DFT results

With r²SCAN+rVV10, we obtain for C<sub>32</sub>H<sub>24</sub>N<sub>2</sub>O<sub>2</sub> (P-1) a theoretical E<sub>g</sub> (direct) of 1.49 eV.
Calculations on Sc<sub>2</sub>NiGe<sub>2</sub> (C2/m) with r2SCAN yield an electric field gradient V<sub>zz</sub> at Ni of -2.24 ×10²¹ V/m², a η of the EFG at Ni of 0.86, a magnitude of the Ni quadrupole coupling constant of 8.77 MHz and a highest NQR transition frequency for Ni of 4.90 MHz.
Calculations on Sc<sub>6</sub>Cu<sub>2</sub>Zn (Immm) with r2SCAN yield a magnetization M of 0.00 μ_B/atom.
Calculations on C<sub>19</sub>H<sub>15</sub>BrN<sub>2</sub>O (P-1) with r²SCAN+rVV10 yield a ΔE<sub>f</sub> of -0.04 eV/atom.
Calculations on BaWN<sub>3</sub> (C2) with r2SCAN yield an effective mass m<sub>n</sub>* for electrons 18° away from the c axis of 0.35 m_e, a CB effective mass m<sub>e</sub>* at 18° from the a* direction of 0.97 m_e and an electron mass parallel to the b-axis of 8.5 m_e.
With r²SCAN+U, we obtain for Ca<sub>2</sub>SnVO<sub>6</sub> (P2<sub>1</sub>/c) an average atomic basin volume of calcium from Bader analysis of 11.3 Å3, an average atomic basin volume of tin from Bader analysis of 9.6 Å3, an average atomic basin volume of vanadium from Bader analysis of 6.8 Å3 and an average atomic basin volume of oxygen from Bader analysis of 12.8 Å3.
Calculations on La<sub>3</sub>Pd<sub>2</sub>Sn<sub>3</sub> (Cmcm) with r2SCAN yield a CIE L* of 74, a CIELAB a* (+ red, − green) of 0.00, a CIELAB b* of 3 and a CIELAB chroma C* of 3.
Calculations on LaCoZnGa2 (P4/mmm) with r2SCAN yield a wavelength of the reflectance dip of 480 nm and a reflectance at the dip of 46 %.
Calculations on Sr<sub>2</sub>CeTaO<sub>6</sub> (P2<sub>1</sub>/c) with r²SCAN+U yield an electric field gradient V<sub>zz</sub> at Sr of -5.25 ×10²¹ V/m², a η of the EFG at Sr of 0.22, a magnitude of the Sr quadrupole coupling constant of 38.7 MHz, a highest NQR transition frequency for Sr of 6.43 MHz, an electric field gradient V<sub>zz</sub> at Ta of 4.88 ×10²¹ V/m² and a η of the EFG at Ta of 0.72.
Calculations on vanadium dioxyfluoride (P2<sub>1</sub>2<sub>1</sub>2<sub>1</sub>) with r2SCAN yield a number of electrons in occupied 3d states per V atom of 2.8, an occupied V 3d band centre relative to the VBM of -3.36 eV, a number of electrons in occupied 2p states per O atom of 4.7, an occupied O 2p band centre relative to the VBM of -2.20 eV, a number of electrons in occupied 2p states per F atom of 5.5 and an occupied F 2p band centre relative to the VBM of -2.54 eV.
Calculations on AuGaSi (C2/m) with r2SCAN yield a resistivity–mean free path product along the worst axis of 21.3 ×10⁻¹⁶ Ω m².
With r2SCAN, we obtain for MgHg(SO<sub>4</sub>)<sub>2</sub> (C2/m) a mean atomic volume of 13.0 Å³/atom.
With r2SCAN, we obtain for AgZn<sub>4</sub> (Immm) an elastic tensor component C<sub>11</sub> of 104 GPa, an elastic tensor component C<sub>12</sub> of 90.0 GPa, an elastic tensor component C<sub>13</sub> of 57.6 GPa, an elastic tensor component C<sub>22</sub> of 102 GPa, an elastic tensor component C<sub>23</sub> of 94.1 GPa and an elastic tensor component C<sub>33</sub> of 182 GPa.
Calculations on MnSnVF6 (P-31c) with r²SCAN+U shifted to the HSE06 gap yield an absorption threshold for vertical transitions at α = 1 μm⁻¹ of 3.27 eV, a theoretical energy difference ΔE (absorption onset minus band gap) of 0.35 eV, an absorption threshold for vertical transitions at α = 10 μm⁻¹ of 4.66 eV, a coefficient of direct absorption for 589 nm light of 0.00 per μm and a photovoltaic efficiency limit of a 0.5 μm film from direct optical transitions of 2.2 %.
Calculations on Rh<sub>5</sub>CuAl<sub>6</sub> (Immm) with r2SCAN yield an abs. cross section per particle volume (small sphere in water, 400–700 nm) of 25 μm²/μm³ and an abs. cross section per particle volume (small sphere in water, 700–1350 nm) of 5.1 μm²/μm³.
Calculations on KCeMgBr<sub>6</sub> (P-31c) with r²SCAN+U yield a density of states effective mass for electrons of 32 m_e, an effective density of states in the conduction band at 300 K of 4.6e+21 per cm³, an energy difference from the first conduction band to the next with the same spin of 0.00 eV, an energy distance to the bottom of the conduction band of opposite spin of 0.84 eV, a valence-band density-of-states effective mass of 24 m_e and a valence-band effective DOS at 300 K of 2.9e+21 per cm³.